## MgNb2S4 [Pnnm, No. 58], (010) face, top layer a half layer of Mg, then 2 S, from the bulk band edges
DFT-r2SCAN results
CBM depth below vacuum: 1.75 eV

## AuRuF6 [R-3, No. 148], (11-20) face, top layer F, then F, from the bulk band edges
DFT-HSE06 results
CBM depth below vacuum: 6.75 eV

## BaAgSF [P4/nmm, No. 129], (101) face, top layer S, then AgF, from the bulk band edges
DFT-HSE06 results
CBM depth below vacuum: 2.98 eV

## ordered CuGaTe1.5S0.5 [C2, No. 5], (110) face, top layer Te, then Ga, from the bulk band edges
DFT-HSE06 results
CBM depth below vacuum: 3.79 eV

## RbAlF4 [P4/mbm], (100) surface, ending in F over RbAlF2, from the bulk band edges
DFT-r2SCAN results
CBM depth below vacuum: 0.14 eV

## Bi2(SO4)3 [C2/c], (100) surface, ending in O over O, from the bulk band edges
DFT-r2SCAN results
CBM depth below vacuum: 3.24 eV

## La3AgSnS7 [P63, No. 173], (11-20) face, top layer a half layer of Ag2Sn2S2, then 2 S, from the bulk band edges
DFT-r2SCAN results
CBM depth below vacuum: 3.35 eV

## Ga2SbP [I-42d], (101) surface, ending in Sb over Ga, from the bulk band edges
DFT-r2SCAN results
CBM depth below vacuum: 3.39 eV

## MnNbF6 [Fm-3m, No. 225], (100) face, top layer F, then MnNbF4, from the bulk band edges
r2SCAN+U results
CBM depth below vacuum: 4.03 eV

## monoclinic InVO4 [C2/m, No. 12], (001) face, top layer O, then V, from the bulk band edges
DFT-HSE06 results
CBM depth below vacuum: 4.72 eV

## MnFeO(BO3) [Pnma, No. 62], (210) face, top layer 3 O, then O, from the bulk band edges
DFT-HSE06 results
CBM depth below vacuum: 4.07 eV

## Hg2P3Cl [C2/c, No. 15], (100) face, top layer Hg, then P, from the bulk band edges
DFT-r2SCAN results
CBM depth below vacuum: 4.21 eV